First-principles data

At the PBE+D3(BJ) level, L10 AuAg (P4/mmm) (+3% uniaxial strain along [100]) shows a mean density of states in a window of roughly ±0.2 eV centred on E_F of 0.267 states/eV per atom, a mean Fermi velocity ⟨v_F⟩ of 12.84 10⁵ m/s, a strain energy per atom of 3.706 meV per atom and a stress along the uniaxial loading direction (positive for tension) of 2.138 GPa.
At the MACE-MPA-0 (machine-learned potential) level, LiAgS (F-43m) shows a polycrystalline shear modulus in the Voigt-Reuss-Hill approximation of 15.75 GPa, an isotropic Young's modulus in the Voigt–Reuss–Hill (VRH) scheme of 42.56 GPa, an elastic stiffness constant C11 of 68.27 GPa, an elastic stiffness constant C12 of 37.41 GPa, an elastic stiffness constant C44 of 15.96 GPa and a Poisson's ratio (Voigt–Reuss–Hill average) of 0.351.